Calculated properties

According to transition-state theory on rev-vdW-DF2//r2SCAN+rVV10, the reaction O-[C3H9Si]* + Hf(NMe2)4 → O-Hf(NMe2)3* + [C3H9Si]NMe2 (Hf(NMe2)4 = tetrakis(dimethylamido)hafnium) at a full inhibitor layer of (dimethylamino)trimethylsilane (bound by SiMe3(NMe2) + H* → SiC3H9* + C2H7N; 3.0 per nm²), less one molecule per cell, on hydroxylated monoclinic ZrO2(-111), with 4.5 bridging OH per nm² (1.33 nm² cell, gas at 10 Pa) (remark: not checked against measurements; from a constrained structure, not a true saddle; with estimated vibrations) has a log10 of the rate constant from the adsorbed state in s⁻¹ at 250 °C of -4.4.